First-principles data

When an inhibitor layer of butanethiol (bound by BuSH → C4H9S* + H*, opening a bond of the surface) on a-Si3N4 surface at coverages of 4.3 nm⁻² for F and 4.3 nm⁻² for NH (in-plane cell area 1.16 nm²) is calculated with rev-vdW-DF2//r²SCAN+rVV10 (remark: r2SCAN+rVV10 missed its lab check on layers' densities and losses; one patch of a glass that a learned potential made; sensitive to the site; the slab has a lower form; this layer may not form), the reaction energy per added molecule (from 0 to 0.9 per nm²) is -1.41 eV, the reaction energy per added molecule (from 0.9 to 1.7 per nm²) is -1.05 eV and the reaction energy per added molecule (from 1.7 to 2.6 per nm²) is -0.24 eV.

When an ordered monolayer of the sulfonic acid C4H10O3S (R-SO3H → RSO3* + ½ H2, R = butyl) on bare Ru(0001) is calculated with r²SCAN+rVV10 on rev-vdW-DF2 geometries (remark: not checked against measurements; a small difference, which magnifies errors), the reaction energy per added molecule (on going from 3.17 to 3.97 per nm², negative if favourable) is -2.3 eV and the reaction energy per added molecule (on going from 3.97 to 4.54 per nm², negative if favourable) is -2.8 eV.

We ran optB88-vdW on rev-vdW-DF2 geometries on an ordered monolayer of the thiol C4H10S (R-SH → RS* + H*, R = butyl, H* on a surface anion) on pristine (111) face of Cu2O (remark: not checked against measurements; a non-stoichiometric surface may be more stable; a small difference, which magnifies errors; at one density or more, the molecules pull a cation off the surface, and may etch it; at one density or more, includes a rearrangement of the surface) and found that its reaction energy per added molecule (on going from 3.23 to 4.84 per nm², negative if favourable) is -2.0 eV.

When an inhibitor layer of 3-hexyne (bound by hexyne + H* → C6H11*) on amorphous WO3 surface bearing 4.1 OH groups per square nanometer, a model of the native oxide on W metal (in-plane cell area 1.46 nm²) is calculated with HSE06-D3(BJ)//r²SCAN+rVV10 (remark: r2SCAN+rVV10 missed its lab check on layers' densities and losses; one patch of a glass that a learned potential made), the reaction energy per added molecule (from 0 to 0.7 per nm²) is -1.93 eV, the reaction energy per added molecule (from 0.7 to 1.4 per nm²) is -1.95 eV, the reaction energy per added molecule (from 1.4 to 2 per nm²) is -1.67 eV, the reaction energy per added molecule (from 2 to 2.7 per nm²) is -1.35 eV and the reaction energy per added molecule (from 2.7 to 3.4 per nm²) is -0.51 eV.

We ran RPBE//r²SCAN+rVV10 on an inhibitor layer of hexanethiol (bound by HexSH → C6H13S* + ½ H2) on pristine (100) surface of TiN (in-plane cell area 1.78 nm²) (remark: r2SCAN+rVV10 missed its lab check on layers' densities and losses) and found that its reaction energy per added molecule (from 0 to 0.6 per nm²) is -0.11 eV, its reaction energy per added molecule (from 0.6 to 1.1 per nm²) is -0.09 eV, its reaction energy per added molecule (from 1.1 to 1.7 per nm²) is 0.09 eV, its reaction energy per added molecule (from 1.7 to 2.2 per nm²) is 0.05 eV, its reaction energy per added molecule (from 2.2 to 3.4 per nm²) is -0.33 eV and its reaction energy per added molecule (from 3.4 to 3.9 per nm²) is 0.14 eV.

We ran rev-vdW-DF2 on an ordered monolayer of the thiol C8H18S (R-SH → RS* + H*, R = octyl, H* on a surface anion) on bare rutile SnO2(110) (remark: not checked against measurements; sensitive to the slab's thickness; a small difference, which magnifies errors) and found that its reaction energy per added molecule (on going from 2.33 to 3.11 per nm², negative if favourable) is -2.0 eV.

We ran r²SCAN+rVV10 on rev-vdW-DF2 geometries on an ordered monolayer of the carboxylic acid C3H6O2 (R-COOH → RCOO* + ½ H2, R = ethyl) on bare Co(0001) (remark: not checked against measurements; a small difference, which magnifies errors) and found that its reaction energy per added molecule (on going from 3.81 to 4.76 per nm², negative if favourable) is -1.4 eV and its reaction energy per added molecule (on going from 4.76 to 5.44 per nm², negative if favourable) is -0.8 eV.

When an inhibitor layer of hexafluoroacetylacetone (enol) (bound by Hhfac + OH* → C5HO2F6* + H2O) on amorphous HfO2 with 6.7 OH/nm² (in-plane cell area 1.19 nm²) is calculated with rev-vdW-DF2//r²SCAN+rVV10 (remark: r2SCAN+rVV10 missed its lab check on layers' densities and losses; one patch of a glass that a learned potential made), the reaction energy per added molecule (from 0 to 0.8 per nm²) is -0.68 eV, the reaction energy per added molecule (from 0.8 to 1.7 per nm²) is -0.77 eV, the reaction energy per added molecule (from 1.7 to 2.5 per nm²) is -0.41 eV and the reaction energy per added molecule (from 2.5 to 3.3 per nm²) is 0.69 eV.